compound; symmetry; case; functional; remark; result
Zr4PtSi; P4/mcc; -; rMS-RPBEl; -; DOS within ~0.4 eV of EF 0.998 states/eV per atom
L21 ZrRu2Sn; -; Al at the Sn position, substitution level 1/8; HSE06; -; DOS within ~0.4 eV of EF 0.135 states/eV per atom
infinite-layer SrCuO2; P4/mmm; Sb substituting for Cu, 25% Sb; PBEsol; doubtful: the average over energy may be far from the value at the Fermi level itself, and can even change the other way; DOS within ~0.4 eV of EF 0.170 states/eV per atom
NbAu2; P6/mmm; Mn substituting for Au, 1 in 18; HISS; -; "DOS within ~0.4 eV of EF 0.266 states/eV per atom; degree of spin polarisation around EF -14.31 %; largest local magnetic moment (spin contribution) 4.428 μB"
Ca4Ir; Pm-3m; neutral Ca vacancy (12-fold site), 40-atom cell; HSE12s; -; DOS within ~0.4 eV of EF 0.519 states/eV per atom
VMo3N4; P-6m2; -; PBEsol; -; DOS within ~0.4 eV of EF 0.365 states/eV per atom
Mn3GaVSe8; R3m; neutral Ga-on-Se antisite (next to 3 Mn), 26-site supercell; PBEsol; doubtful; "DOS within ~0.4 eV of EF 0.536 states/eV per atom; degree of spin polarisation around EF -16.57 %; total magnetic moment per cell 12.92 μB; largest local magnetic moment (spin contribution) 2.486 μB"
Sr2IrZn7; P-4m2; neutral Sr vacancy, 30-site supercell; SG4; -; DOS within ~0.4 eV of EF 0.503 states/eV per atom
Pd7SiAl8; I4/mmm; close pair; HSE06; -; DOS within ~0.4 eV of EF 0.215 states/eV per atom
Sr2Zn6Ga3; P-62m; -; r2SCAN; -; DOS within ~0.4 eV of EF 0.383 states/eV per atom
PdNiZn5; P4/mmm; -; PBEsol; -; DOS within ~0.4 eV of EF 0.361 states/eV per atom
TaW3; P4/mmm; Mo substituting for W (next to 8 W), 1 in 24; HSE06; -; DOS within ~0.4 eV of EF 0.331 states/eV per atom
Y8As4PSe3; R-3m; neutral As interstitial, 32-site supercell; r2SCAN; -; DOS within ~0.4 eV of EF 0.256 states/eV per atom
MnS2; -; Fe at the Mn position in a sheet, dopant: Fe, 14.3%; PBEsol; doubtful: the moment doesn't fit the electron count, so bands are partly filled on this k-mesh; "DOS within ~0.4 eV of EF 0.445 states/eV per atom; degree of spin polarisation around EF -19.98 %; total magnetic moment per cell 16.73 μB; largest local magnetic moment (spin contribution) 2.500 μB"
TaNb2Mo2Si10; Fmmm; -; PBEsol; -; "DOS within ~0.4 eV of EF 0.287 states/eV per atom; Voigt–Reuss–Hill shear modulus 158.3 GPa; isotropic Young's modulus in the Voigt–Reuss–Hill (VRH) scheme 375.0 GPa; polycrystalline Poisson's ratio ν (Hill average) 0.184; polycrystalline P-wave velocity 7.844 km s⁻¹; shear sound speed (polycrystalline) 4.879 km s⁻¹"
Y4BiTe3; Cmmm; -; LDA (VWN); -; DOS within ~0.4 eV of EF 0.537 states/eV per atom
Au3CuIn2; P4mm; Al at the In position (next to 6 Au and 4 Cu), substitution level 1/8; HSE06; -; DOS within ~0.4 eV of EF 0.279 states/eV per atom
Sr4Pt2Au; R-3m; Ga at the Pt position, dopant: Ga, 12.5%; r2SCAN; -; DOS within ~0.4 eV of EF 0.547 states/eV per atom
Y2Cd2AlGa; Amm2; -; r2SCAN; -; "DOS within ~0.4 eV of EF 0.530 states/eV per atom; E_mix (ref. YCdAl and YCdGa, both P63/mmc) 1.759 meV atom⁻¹"
GeSi7C2; Cm; -; AM05; -; DOS within ~0.4 eV of EF 0.098 states/eV per atom
Ta3S2; I4/mmm; -; vdW-DF3-opt1; -; DOS within ~0.4 eV of EF 0.514 states/eV per atom
YSc4Hf; Amm2; -; r2SCAN; -; DOS within ~0.4 eV of EF 1.453 states/eV per atom
Ti5ZnAl2; C2/m; -; vdW-DF2; -; DOS within ~0.4 eV of EF 1.012 states/eV per atom
Au7AgIn6Sn2; Pmm2; neutral Au vacancy (site 2 of 5), 32-atom cell; HSE06; -; DOS within ~0.4 eV of EF 0.286 states/eV per atom
2H-NbS2; P63/mmc; C at the S position, substitution level 1/16; rVV10; -; DOS within ~0.4 eV of EF 0.553 states/eV per atom
Mg2YCu2Ge2; R-3m; Sb at the Ge position, substitution level 1/8; PBEsol; -; DOS within ~0.4 eV of EF 0.233 states/eV per atom
Pt4Pd3Al; I4/mmm; neutral Pd vacancy (next to 4 Al and 8 Pt), 32-atom cell; r2SCAN; -; DOS within ~0.4 eV of EF 0.947 states/eV per atom
ZrTiSi; P31m; Ge at the Si position (next to 6 Ti and 3 Zr), substitution level 1/9; r2SCAN; -; DOS within ~0.4 eV of EF 0.688 states/eV per atom
Ti5C3P2; R-3m; neutral Ti vacancy (site 1 of 3), 40-atom cell; PBEsol; -; DOS within ~0.4 eV of EF 0.432 states/eV per atom
SrZn2; P63/mmc; -; PBEsol; -; DOS within ~0.4 eV of EF 0.525 states/eV per atom
MgRuNiGa; F-43m; neutral Ni-on-Ru antisite, 32-site supercell; r2SCAN; -; DOS within ~0.4 eV of EF 0.381 states/eV per atom
rocksalt GaP; Fm-3m; neutral P-on-Ga antisite, 32-site supercell; PBEsol; -; DOS within ~0.4 eV of EF 0.434 states/eV per atom